DFT results

* Ta2CrSe4Te2 in P3m1, Cl dopant on a Se site (ClSe) (site 4 of 4), doped with 6.25% chlorine: SCAN+rVV10 electronic density of states near the Fermi level (within about 0.4 eV) 0.449 states/eV per atom, near-EF spin polarization 6.91 %, largest local magnetic moment (spin contribution) 2.919 μ_B
* TaSn2S4Se2 in P1, neutral vacancy on the Sn sublattice (VSn) (next to 3 S and 3 Se), supercell size: 36 atoms: HSE06+D3(BJ) electronic density of states near the Fermi level (within about 0.4 eV) 0.031 states/eV per atom
* Ta2VCr in P4/mmm: optPBE-vdW electronic density of states near the Fermi level (within about 0.4 eV) 1.409 states/eV per atom, enthalpy of mixing ΔH_mix from the P4/mmm end members V3Cr and Ta3Cr -0.407 meV per atom
* CrB2 in P63/mmc, neutral Cr vacancy, 48-atom cell: r²SCAN electronic density of states near the Fermi level (within about 0.4 eV) 0.333 states/eV per atom
* Au3In4Sn2 in I-4m2, neutral vacancy on the Au sublattice (VAu) (next to 4 In and 4 Sn), supercell size: 45 atoms: rev-vdW-DF2 electronic density of states near the Fermi level (within about 0.4 eV) 0.386 states/eV per atom
* ordered Hf0.6Zr0.4N in Cm: optB86b-vdW electronic density of states near the Fermi level (within about 0.4 eV) 0.344 states/eV per atom
* Li3MgAl4 in P-4m2, neutral Mg antisite on the Al site (MgAl) (next to 4 Al and 8 Li), supercell size: 32 atoms: r²SCAN (remark: doubtful) electronic density of states near the Fermi level (within about 0.4 eV) 0.280 states/eV per atom
* Hf5Si4 in P6_3/mcm: HSE electronic density of states near the Fermi level (within about 0.4 eV) 0.332 states/eV per atom
* LaAg8Zn4 in I4/mmm: GGA-PBEsol electronic density of states near the Fermi level (within about 0.4 eV) 0.416 states/eV per atom
* Ir13AuRh2 in Pmma, middle one of the dopant pairs: r²SCAN+SOC electronic density of states near the Fermi level (within about 0.4 eV) 0.944 states/eV per atom
* LaFeCoB2 in I-4m2, neutral Fe-on-Co antisite, 25-atom cell: r²SCAN+rVV10 electronic density of states near the Fermi level (within about 0.4 eV) 0.663 states/eV per atom
* A15 Nb3Rh: WC electronic density of states near the Fermi level (within about 0.4 eV) 0.931 states/eV per atom